Calculated properties

* TlAl3P4 [P3m1]: B1WC calculated E_g^dir 1.955 eV
* wurtzite CdS [P63mc], -1% uniaxial strain along [1-100]: vdW-DF3-opt2 calculated E_g^dir 0.954 eV [measured: unstrained CdS (P63mc): band gap 2.4 eV (bulk)]